Computed values

- TiCuCsF7 (space group Cmcm): r2SCAN+U ΔEf -3.0 eV/atom
- Bi2Rb3Cl9 (space group P321): r2SCAN+rVV10 ρ 3.67 g/cm³, signed distance to the hull of all other phases (positive above) 34 meV per atom, cohesive energy of the solid 3.11 eV/atom
- Be2Ir6V6Ge5 (space group P3m1): r²SCAN ΔEf -0.5 eV/atom
- NiSc4Te2 (space group I4/mcm): GGA-PBE ρ 5.09 g/cm³, signed distance to the hull of all other phases (positive above) 60 meV per atom, cohesive energy of the solid 4.51 eV/atom, density of states at the Fermi energy 1.15 per eV per atom
- Ni3MgO6 (space group R3): r2SCAN+U ΔEf -1.3 eV/atom
- monoclinic Cr3S4: r²SCAN ρ 3.90 g/cm³, density of states at the Fermi energy 0.17 per eV per atom; vs observed: density 4.12 g/cm³ (brezinaite)
- RuFeLiO4 (space group Imma): r2SCAN+U maximum local moment m_max 3.96 μ_B, magnetization 0.47 T
- orthorhombic barium vanadium trisulfide (space group Cmc21): GGA-PBE ΔEf -1.4 eV/atom
- ZrS3 (zirconium trisulphide) (space group P21/m): r²SCAN volume 22 Å^3/atom
- ThBiRaCsO6 (space group F-43m): r²SCAN ρ 8.57 g/cm³, signed distance to the hull of all other phases (positive above) 8 meV per atom, cohesive energy of the solid 5.21 eV/atom
- Hg2Ag6Na4S7 (space group Fmm2): r²SCAN magnetic moment per atom 0.0 Bohr magnetons per atom
- PtMnSi (space group Pnma), no spin: r²SCAN ΔEf -0.2 eV/atom
- K4Co3FeO8 (space group P1): r2SCAN+U ρ 3.49 g/cm³, signed distance to the hull of all other phases (positive above) 26 meV per atom
- CrBaAs (space group P4/nmm): r2SCAN linear response Curie-Weiss temperature from linear response -641 K
- CuFrF3 (space group C2/c): HSE volume 20 Å^3/atom
- Sr2OI2 (space group Ibam): r2SCAN+rVV10 ΔEf -2.4 eV/atom
- AlGa4Ir4Nb4 (space group P-43m): r²SCAN ρ 10.80 g/cm³, cohesive energy of the solid 5.91 eV/atom, density of states at the Fermi energy 0.49 per eV per atom
- NbMgNa3O5 (space group P-1): r²SCAN ρ 3.90 g/cm³, signed distance to the hull of all other phases (positive above) 35 meV per atom
- BiCaO2Cl (space group P21/m): HSE theoretical E_gap 4.6 eV
- AlGaO3 (space group R3c): r²SCAN shear modulus μ 132 GPa, modulus of elasticity 336 GPa
- ZnRbAs (space group P63/mmc): r2SCAN+rVV10 ΔEf -0.6 eV/atom
- GaCo4Ce (space group P-6m2): r2SCAN with spin-orbit coupling, self-consistent K (self-consistent r2SCAN+SOC) -1.14 MJ/m³, E_MCA per magnetic atom (self-consistent r2SCAN+SOC) -0.123 meV
- VNbCr2O8 (space group Imm2): r2SCAN+U ρ 5.03 g/cm³, signed distance to the hull of all other phases (positive above) 40 meV per atom
- As (space group Pmmn): r²SCAN ΔEf 0.0 eV/atom; vs observed: As (γ, yellow, cubic): formation enthalpy 3.5 kcal/mol (298 K, relative to gray alpha As)